Computed values

compound; system; method; remark; E_B(Ru 3d5/2) (E_F = 0, calibrated to one experimental line) [eV]; ΔE_B(Ru 3d5/2) relative to the substrate line [eV]
bare Ru(0001) slab; "surface Ru atom (bonded to H and 9 Ru, and to C of the adsorbate; 0.1 Å above the adsorbate-free surface's top heavy atom; one of 3 alike) beside reacted Ru(EtCp)2 (split into C14H16Ru (on Ru) and 2 × H (on Ru)), adsorption density 0.99 nm⁻²"; PBEsol ΔSCF on r2SCAN+rVV10 geometries; "its lab check passed, but had no case like this; other products may be lower"; 279.81; -0.18